Calculated properties

RPBE//rev-vdW-DF2 gives the reaction CHC* + O* → C2* + OH* on the Mo(321) surface (remark: not checked against measurements) an energy of reaction with all species adsorbed separately of 0.42 eV. harmonic transition-state theory on r2SCAN+rVV10//rev-vdW-DF2 gives CH2C(O)O* → CHC(O)O* + H* on Rh(111) (remark: the same calculation in rev-vdW-DF2 missed its lab check on barriers; the slab's lower magnetic state isn't used) a log10(k_1/s⁻¹), forward step, T = 200 °C of 5.1, a log10(k_1/s⁻¹), forward step, T = 300 °C of 6.6, a log10(k_1/s⁻¹), forward step, T = 400 °C of 7.7 and a log₁₀(k_−1/s⁻¹), reverse step, per site with θ = 1 for each reacting adsorbate, T = 300 °C of 7.8. ωB97M-V//ωB97X-D3(BJ) gives the removal of one hydrogen atom from an isolated CHFCl2 molecule to leave CFCl2 (remark: not checked against measurements) an energy required to break the bond at T = 0 K of 4.13 eV. scalar-relativistic ωB97M-V predicts that the isolated neutral K–Re diatomic system (lowest electronic state found, relative to the separated-atom limit) (remark: not checked against measurements) has an energy relative to the separated atoms at R = 0.7 Å of 617.9 eV, an energy relative to the separated atoms at R = 0.8 Å of 371.6 eV and an energy relative to the separated atoms at R = 0.9 Å of 228.6 eV. HSE06-D3(BJ)//r2SCAN+rVV10 gives the reaction O-[C3H9Si]* + MoO2Cl2 → O-MoO2Cl* + [C3H9Si]Cl at a full inhibitor layer of (dimethylamino)trimethylsilane (bound by SiMe3(NMe2) + H* → SiC3H9* + C2H7N; 3.4 per nm²), less one molecule per cell, on amorphous InGaZnO4 with 6.9 OH per nm² (1.16 nm² cell) (remark: not checked against measurements; one patch of a glass that a learned potential made; other bonds change too; the slab has a lower form) an E(adsorbed products) − E(separated reactants) of -1.02 eV and a ΔE, separated reactants → separated products of -0.50 eV. PBEsol predicts that the band of the symmetric N-H stretch of weakly hydrogen-bonded NH2 bonded to Si (9 modes per cell) on β-Si3N4(0001) surface terminated with 6.0 NH2 and 6.0 NH per nm² (1.5 nm² surface cell) (remark: such values missed their lab check in r2SCAN+rVV10) has an intensity-weighted band center in the harmonic approximation of 3368 cm^-1. rev-vdW-DF2//r2SCAN+rVV10 predicts that the reaction Ru(EtCp)2 → C14H17Ru* + H* (by C-H scission; Ru(EtCp)2 = bis(ethylcyclopentadienyl)ruthenium) at a full inhibitor layer of butanethiol (bound by BuSH → C4H9* + S* + ½ H2; 2.7 per nm²) on W(110) (clean surface) (surface cell area 1.48 nm²) (remark: not checked against measurements; the inhibitors move aside, over an unknown barrier) has an E(adsorbed products) − E(separated reactants) of -0.02 eV. transition-state theory on r2SCAN+rVV10 predicts that RuO4 adsorbed on a full inhibitor layer of butylphosphonic acid (bound by BuPO3H2 → PC4H10O3* + ½ H2; 5.6 per nm²) on bare TiN(100) (1.78 nm² cell, gas at 10 Pa) (remark: not checked against measurements; the adsorbed precursor is ionized, so this holds only at about one per cell; with estimated vibrations) has a common logarithm of the fraction of sites occupied by the intact molecule at equilibrium at 250 °C, disregarding reactions of -4.1. PBEsol gives Pca2₁ Hf0.5Zr0.5O2 with 18.8% Ce on the cation sites (zero pressure, one Hf13Zr13Ce6O64 SQS) (remark: not checked against measurements) a polycrystalline bulk modulus in the Hill approximation of 211 GPa and a Hill-averaged shear modulus of 92 GPa. HSE06 on r2SCAN geometries predicts that an O atom (bonded to 2 In and 2 Zn; 3.02 Å from the defect) at an O vacancy holding two H (charge 0; as two H on metals; the missing O was bonded to 3 In; nearest metals In at 2.0 Å, In at 2.3 Å, In at 2.8 Å, Zn at 3.5 Å and Zn at 3.6 Å) in amorphous In-Zn oxide (In:Zn = 1:5) (remark: such values missed their lab check; a learned potential made the glass) has a nuclear quadrupole coupling constant C_Q of ¹⁷O of -3.25 MHz. r2SCAN+rVV10 gives polar orthorhombic (Pca21) ZrO2 with Sr on 3.12% of the cation sites and compensating vacancies on 1.56% of the O sites ((001) layer under equibiaxial strain of +3%, one Zr31SrO63 special quasi-random cell, domain-wall-free switching through Pbcm with oxygen displaced across the cation layers) a V/N_cation at the transition state of 34.36 Å^3 and a calculated energy band gap (at the transition state) of 3.23 eV. harmonic transition-state theory on optB88-vdW//rev-vdW-DF2 gives SiI2N(CH3)2(ads) → SiIN(CH3)2(ads) + I(ads) on hexagonal MoSi2(10-11) (Si termination) (remark: the same calculation in rev-vdW-DF2 missed its lab check on barriers) a log10(k_1/s⁻¹), forward step, T = 200 °C of 12.4, a log10(k_1/s⁻¹), forward step, T = 300 °C of 12.4 and a log10(k_1/s⁻¹), forward step, T = 400 °C of 12.4. r2SCAN+rVV10 predicts that SiCl4 adsorbate on α-quartz SiO2(0001) with 9.7 F atoms nm⁻² (molecularly adsorbed at 0.70 per nm²) has a closest nonbonded contact between adsorbate Cl and surface F of 3.20 Å and a largest Si-Cl bond length change, adsorbed minus free molecule of 0.003 Å. HSE06-D3(BJ)//r2SCAN+rVV10 gives the reaction Zr(hfac)* + F* + Hhfac(g) → Zr(hfac)2* + HF(g) at a top Zr atom (originally bonded to 6 F) on β-ZrF4(-111) (1.80 nm² cell) (remark: not checked against measurements) a ΔE of ligand uptake of 0.13 eV. ωB97M-V//ωB97X-D3(BJ) gives the gas-phase dissociation RhCp(py)⁺ (rearranged) → Rh(py) + Cp⁺ (py: pyridine) (remark: not checked against measurements) a fragmentation energy at 0 K of 5.75 eV. PBEsol gives amorphous Ru2Al3 (melt-quenched) (remark: a learned potential made the glass) a closest Ru···Ru contact of 2.39 Å, a shortest Ru–Al nearest-neighbor distance of 2.33 Å and a closest Al···Al contact of 2.44 Å.